{"compound": "Bi8Se3S", "space_group": "P3m1", "system": "+2.4% uniaxial strain along [0001], other dimensions held", "method": "DFT (PBE)", "mean nearest-neighbour (NN) spacing [Å]": 3.033, "shortest center-to-vertex distance in the S coordination polyhedron [Å]": 2.921, "distance from sulfur to the furthest atom in its first coordination sphere [Å]": 3.282}
{"compound": "tetragonal PdFe", "space_group": "P4/mmm", "system": "constrained to the NiFe lattice", "method": "DFT (PBE)", "mean nearest-neighbour (NN) spacing [Å]": 2.516, "average Pd-site bond length (12 nearest neighbors) [Å]": 2.519}
{"compound": "CdPbSe2", "space_group": "P3m1", "system": "on the lattice of CdHgSe2", "method": "DFT (PBEsol)", "mean nearest-neighbour (NN) spacing [Å]": 2.594, "average Pb-site bond length (4 nearest neighbors) [Å]": 2.789}
{"compound": "MnPSe₃", "system": "2D sheet, constrained to the MnPS₃ lattice", "method": "DFT (PBE)", "mean nearest-neighbour (NN) spacing [Å]": 2.297, "vertical distance between the top and bottom atoms [Å]": 3.477, "mean first-shell distance at the Se site [Å]": 2.212}